Computed values

* amorphous InGaZnO4 with a low mass density of 4.75 g cm⁻³, In atom (with a share of the trapped electrons; neighbours O at 2.14, 2.16, 2.18, 2.33 and 2.41 Å; nearest metal In at 2.97 Å; 2.78 Å from the defect) at interstitial H (charge -1; as a hydroxyl; nearest metals Zn at 2.5 Å, In at 2.8 Å, Ga at 2.9 Å, In at 2.9 Å and Ga at 3.5 Å): r2SCAN ΔSCF (remark: not checked against measurements; a learned potential made the glass; it may ionize in a larger cell; metals trap two of the electrons, and in HSE06 such forms are almost never as stable as charge +1; includes a lasting rearrangement of the glass; without the cell's charged background, about 0.2 eV higher per unit of positive charge) In 3d BE shift vs. mean In BE of the defect-free film -0.49 eV